Computed values

Q: What does r²SCAN give for Si at the Σ9 (221)[1-10] symmetric tilt grain boundary in fcc Rh (substituting for Rh, 4.62 solute atoms per nm²)?
A: The minimum Si-Rh internuclear distance is 2.33 Å, the smallest distance between two Si atoms is 2.69 Å, the net Bader charge of the Si solute atom is 1.15 e and the additional expansion perpendicular to the boundary plane vs. the clean boundary is -0.25 Å.